DFT results

Formula  System  Method  Remark  Average initial-state O 1s core-level binding energy shift relative to the same atoms in the defect-free structure [eV]
low-density a-InGaZnO$_4$ (ρ = 4.75 g/cm³)  12 O atoms (those within 4 Å of the defect) at an O vacancy (charge 0; the missing O was bonded to 3 In and 1 Ga; nearest metals In at 2.0 Å, Ga at 2.0 Å, In at 2.2 Å, In at 2.5 Å and Zn at 3.5 Å)  r2SCAN  not checked against measurements; a learned potential made the glass  -0.03